Simulation summary

We ran r2SCAN on a V_Ti center in tetragonal strontium titanate (N↑ − N↓ equivalent to 1 μB at q = -3 and 0 μB at q = -4) (remark: one charge is never the lowest (negative U); one charge would lose its carrier to a band; depends on the cell's size; may include a distortion of the host itself; from an extrapolated curve; such barriers missed their lab check, and real ones can be far lower) and found that its non-radiative electron-capture barrier by Marcus theory, starting from charge state -3 is 0.18 eV, its classical barrier for hole capture at charge state -4 (configuration-coordinate diagram) is 0.34 eV and its E_b (Marcus), hole capture, q = -4 is 0.36 eV.

We ran binary-encounter-Bethe (BEB) theory on G0W0 levels//ωB97X-D3(BJ) on gaseous SiOCl2 (name: dichlorooxosilicon) (remark: not checked against measurements) and found that its electron impact energy at maximum σ_ion is 76 eV.

We ran r2SCAN with semicore states on an In atom (bonded to 5 O at 1.99 to 2.30 Å) in amorphous In-Ga-Zn oxide (In:Ga:Zn = 1:2:1) (defect-free, quenched sample 8) (remark: such values missed their lab check, which had only other elements; a learned potential made the glass; the sign means little, as η is near 1) and found that its ¹¹⁵In nuclear quadrupole coupling constant (C_Q) is -332 MHz.

We ran PBEsol on the band of the bend of OH bonded to B (mixed with the Si-O stretch of O bonded to B and Si; B-O stretch of O bonded to B and Si; the higher in wavenumber of 2 such; one mode per cell) at the reacting site before the step B-O-H* + HfCl4 → B-O-HfCl3* + HCl (earlier: BCl3 binds at O-H and loses Cl as HCl, then H2O replaces the grafted group's Cl with OH, releasing HCl (twice)) on alpha-cristobalite SiO2 (101) surface carrying 4.9 × 10¹⁴ single silanols/cm² (simulation cell of 1.6 nm²) (remark: not checked against measurements; rough, from few k-points) and found that its sum of the two in-plane components of the infrared intensity per cell is 150 km/mol.

When the surface reaction CCCHO(ads) + O(ads) → CCCO(ads) + OH(ads) on Rh(100) is calculated with r2SCAN+rVV10//rev-vdW-DF2 (remark: the same calculation in rev-vdW-DF2 missed its lab check), the transition-state energy relative to the separately adsorbed reactants is 1.69 eV.

We ran r2SCAN on an O atom (bonded to 2 Ga and 1 Zn; 2.47 Å from the defect) at an O vacancy holding two H (charge 0; as two H on metals; the missing O was bonded to 2 Ga and 1 Zn; nearest metals Ga at 1.8 Å, Ga at 1.9 Å, Zn at 2.4 Å, Zn at 2.6 Å and Ga at 3.4 Å) in amorphous Ga-Zn oxide (Ga:Zn = 1:1) (remark: such values missed their lab check; a learned potential made the glass; includes a lasting rearrangement of the glass) and found that its ¹⁷O quadrupole coupling C_Q (eQV_zz/h) is 4.23 MHz and its η_Q is 0.45.

When a Co_Al center in 2H-aluminum nitride (q = -2, S = 1, approximate C1 symmetry) is calculated with HSE06, the total aluminum spin population is -0.01 electrons, the total cobalt spin population is 1.94 electrons and the total nitrogen spin population is 0.06 electrons.

We ran optB88-vdW//rev-vdW-DF2 on the reaction Ru(CO)4* → Ru(CO)3* + CO* on Ru/Si-terminated CsCl-type RuSi(110) precovered with 16.5 Ru per nm² (A = 0.97 nm²) (remark: the same calculation in rev-vdW-DF2 missed its lab check on clean surfaces' barriers; the program warned about an electronic state; the top lies below the separated reactants or products) and found that its TS energy vs. gas-phase reactant is -5.10 eV.

When randomly placed Ge atoms on Ru sites in ruthenium [No. 194] (c = 3.1/100 per lattice site, no phonons, direction-averaged) is calculated with LDA + Kubo-Greenwood on PBEsol geometries, the residual electrical resistivity is 23.3 micro-ohm cm and the residual resistivity per unit defect concentration is 7.5 μΩ cm per % of sites.

We ran r2SCAN on an O atom (neighbours Ga at 1.87 Å (which has 4 O), Ga at 1.91 Å (4 O), Ga at 2.01 Å (4 O); 2.73 Å from the defect) at an O vacancy with one H 2.6 Å away (charge 0; as H on metal; the missing O was bonded to 1 Ga and 3 Zn; the metals nearest to the vacant site are Ga at 2.0 Å, Zn at 2.3 Å, Zn at 2.6 Å, Zn at 2.8 Å and Zn at 3.3 Å) in InGaZnO4 (amorphous, low density, 5.53 g/cm³) (remark: not checked against measurements; a learned potential made the glass; the structure isn't a minimum in HSE06; it may ionize in a larger cell; this form is never the stable one in HSE06) and found that its ¹⁷O Fermi contact term is -82.2 MHz, its smallest-magnitude principal component of the oxygen-17 hyperfine interaction is -76.2 MHz, its intermediate-magnitude principal component of the oxygen-17 hyperfine interaction is -76.4 MHz and its oxygen-17 principal hyperfine parameter A of largest magnitude is -94.1 MHz.

When an isolated Nb adatom on Re(0001) is calculated with transition-state theory on RPBE with r2SCAN+rVV10's prefactor (remark: the same calculation in r2SCAN+rVV10 missed its lab check on barriers), the jump rate per path along the easiest diffusion direction at 25 °C is 7.8e+08 s⁻¹, the jump rate per path along the easiest diffusion direction at 100 °C is 3.9e+09 s⁻¹, the jump rate per path along the easiest diffusion direction at 250 °C is 2.4e+10 s⁻¹ and the jump rate per path along the easiest diffusion direction at 400 °C is 6.7e+10 s⁻¹.

We ran DD-r2SCAN on the W_Hf-V_O associate in baddeleyite-type hafnium oxide (oxygen site having 3 hafnium neighbours, mean distance 2.08 Å, excess of spin-up over spin-down worth 2 μB at charge -2 and 1 μB at charge -3) (remark: the spin is unsure; such values missed their lab check) and found that its vertical transition energy for radiative electron capture, initial charge state -2 is 0.20 eV and its E_abs for electron photoemission to the conduction band from q = -3 (vertical) is 1.82 eV.

We ran r2SCAN+rVV10 on the removal of one surface atom as NH3(g) on GaN(10-10) with each uppermost Ga singly capped by F and each uppermost N by H, at 8.1 adsorbed HF per nm² (cell area 0.99 nm²) (remark: not checked against measurements; a rebuilt layer, which a real surface needn't reach; an upper bound) and found that its energy of removal at the most favourable site found, using surface ligands where any are needed is 1.95 eV.

We ran harmonic transition-state theory on RPBE//rev-vdW-DF2 on the reaction ZrCpCl3* + H* → ZrCpCl2* + HCl* on Si-terminated ZrSi2(021) (axes c < a < b) (remark: the barrier may be too low, as DFT didn't follow the whole path) and found that its lg(k_f/s⁻¹) at 200 °C, site-normalised, unit coverages is -3.6, its lg(k_f/s⁻¹) at 300 °C, site-normalised, unit coverages is -0.6, its lg(k_f/s⁻¹) at 400 °C, site-normalised, unit coverages is 1.4 and its log10 of the reverse rate coefficient in s⁻¹ per surface site at 300 °C, for unit coverages of the reacting species is 8.0.

When the reaction La(tfac)3* → La vacancy + La(tfac)3(g) (tfac = trifluoroacetylacetonate) at a top La atom (originally bonded to 8 Cl) on LaCl3(10-10) (cell area 1.96 nm²) is calculated with RPBE//r2SCAN+rVV10 (remark: not checked against measurements), the energy to desorb the etch product is -0.39 eV.

When a Cl atom (in C2H6ClSi; bonded to Si) of reacted SiMe3Cl (split into C2H6ClSi (on C) and CH3 (on C)) on bare diamond(100), with symmetric dimers (2×1) (adsorbed at an areal density of 0.99/nm²) is calculated with HSE06 ΔSCF on r2SCAN+rVV10 geometries (remark: not checked against measurements; other products may be lower), the ΔBE(Cl 2p3/2) relative to gas-phase (CH3)3SiCl (Cl bonded to Si) is -0.56 eV.